OH-terminated α-cristobalite SiO2(101) bearing 4.9 single Si–OH groups per square nanometer, N atom (in C4H12N2Si; bonded to 2 C and Si; accepting an H bond from O) of the adsorbed product of the step O-SiH(NMe2)2* + H → O-Si(NMe2)2* + H2 (earlier: SiH(NMe2)3 binds at O-H and loses NMe2 as HNMe2), coverage 0.61 per nm² by r2SCAN ΔSCF on r2SCAN+rVV10 geometries (remark: not checked against measurements; the product may have lower forms) => core-level N 1s binding-energy shift (relative to N bonded to 2 C and Si in gaseous SiH(NMe2)3) 0.66 eV, initial-state part of the N 1s shift (relative to N bonded to 2 C and Si in gaseous SiH(NMe2)3) 1.52 eV, final-state (screening) part of the N 1s shift (relative to N bonded to 2 C and Si in gaseous SiH(NMe2)3) -0.86 eV
(0001)-oriented β-Si3N4 with surface concentrations of 6.0 × 10¹⁴ NH2/cm² and 6.0 × 10¹⁴ NH/cm², N atom (in C4H11NSi; bonded to 2 C and Si) of the adsorbed product of the step N-SiH2(NEt2)* + H → N-SiH2(NEtCHMe)* + H2 (earlier: SiH2(NEt2)2 binds at N-H and loses NEt2 as HNEt2), coverage 0.67 per nm² by PBEsol ΔSCF on r2SCAN+rVV10 geometries (remark: not checked against measurements; the product may have lower forms) => core-level N 1s binding-energy shift (relative to N bonded to 2 C and Si in gaseous SiH2(NEt2)2) -0.60 eV
bare alpha-Al2O3 (0001), N atom (bonded to 2 C and Zr) of intact adsorbed Zr(NMe2)4, coverage 0.73 per nm² by r2SCAN ΔSCF on r2SCAN+rVV10 geometries (remark: not checked against measurements) => core-level N 1s binding-energy shift (relative to N bonded to 2 C and Zr in gaseous Zr(NMe2)4) -0.07 eV, initial-state part of the N 1s shift (relative to N bonded to 2 C and Zr in gaseous Zr(NMe2)4) 0.80 eV, final-state (screening) part of the N 1s shift (relative to N bonded to 2 C and Zr in gaseous Zr(NMe2)4) -0.87 eV
SiO2/Si3N4 stack, N atom (bonded to 1 H at 1.01 Å and 2 Si at 1.71 to 1.75 Å; 5.1 Å from the defect's centre; 2.9 Å into the amorphous Si3N4 from the interface) at an N vacancy (charge 0; spin moment 1 μB; 5.8 Å into the amorphous Si3N4 from the interface) in a stack by PBEsol ΔSCF on HSE06 geometries (remark: atoms' shifts narrowly missed their lab check; one small model of the interface; the mean of any spin-split line; atoms move off their sites) => core-level N 1s binding-energy shift (relative to the mean line inside the amorphous Si3N4 without the defect) 0.42 eV
wurtzite AlN in P63mc, substitutional Re impurity at the Al site, charge 0, atom: N with 4 Al at 1.91 to 1.95 Å and 1 Re at 2.58 Å, 2.6 Å from the defect by r2SCAN ΔSCF (remark: such values missed their lab check) => core-level N 1s binding-energy shift (relative to the perfect crystal) 0.40 eV, initial-state part of the N 1s shift (relative to the perfect crystal) 0.67 eV, final-state (screening) part of the N 1s shift (relative to the perfect crystal) -0.27 eV
wurtzite GaN in P63mc, Mo on Ga's site, charge +3, atom: N with 1 Mo at 1.87 Å and 3 Ga at 2.08 Å, 1.9 Å from the defect by PBEsol ΔSCF on r2SCAN geometries (remark: such values missed their lab check; less sure, as charge may have moved towards the hole) => core-level N 1s binding-energy shift (relative to the perfect crystal) 1.93 eV
clean Cu(111) surface, N atom (in C3H11AlN; bonded to 3 C and Al) of reacted AlH3(NMe3) (split into C3H11AlN (on Cu) and H (on Cu)), coverage 1.14 per nm² by PBEsol ΔSCF on r2SCAN+rVV10 geometries (remark: not checked against measurements; other products may be lower; the hole is probably overscreened in this small cell) => core-level N 1s binding-energy shift (relative to N bonded to 3 C and Al in gaseous AlH3(NMe3), after adding the adsorbate-free surface's work function) -0.33 eV
Ru(0001) surface with a monolayer of hydrogen adsorbed at fcc hollow sites, N atom (bonded to 2 C and Hf; N-C 1.45 Å, N-Hf 2.14 Å) of intact adsorbed Hf(NMe2)4, coverage 0.99 per nm² by r2SCAN ΔSCF on r2SCAN+rVV10 geometries (remark: not checked against measurements; partly dissociated, with a bond stretched by over 18%; a bond of the surface opens) => core-level N 1s binding-energy shift (relative to N bonded to 2 C and Hf in gaseous Hf(NMe2)4, after adding the adsorbate-free surface's work function) -0.77 eV, initial-state part of the N 1s shift (relative to N bonded to 2 C and Hf in gaseous Hf(NMe2)4, after adding the adsorbate-free surface's work function) 1.79 eV, final-state (screening) part of the N 1s shift (relative to N bonded to 2 C and Hf in gaseous Hf(NMe2)4, after adding the adsorbate-free surface's work function) -2.56 eV
OH-terminated m-HfO2(-111) (terminal OH: 2.3 nm⁻², bridging OH: 2.3 nm⁻²), N atom (in C6H15HfN2; bonded to 2 C and Hf, and to Hf of the surface; N-C 1.47 to 1.49 Å, N-Hf 2.16 Å, N-surface Hf 2.49 Å) of the adsorbed product of the step O-Hf(NEtMe)3* → O-Hf(NEtMe)(NMeCHMe)* + HNEtMe (earlier: Hf(NEtMe)4 binds at O-H and loses NEtMe as HNEtMe), coverage 0.76 per nm² by r2SCAN ΔSCF on r2SCAN+rVV10 geometries (remark: not checked against measurements; the product may have lower forms) => core-level N 1s binding-energy shift (relative to N bonded to 2 C and Hf in gaseous Hf(NEtMe)4) 0.48 eV, initial-state part of the N 1s shift (relative to N bonded to 2 C and Hf in gaseous Hf(NEtMe)4) 1.47 eV, final-state (screening) part of the N 1s shift (relative to N bonded to 2 C and Hf in gaseous Hf(NEtMe)4) -0.99 eV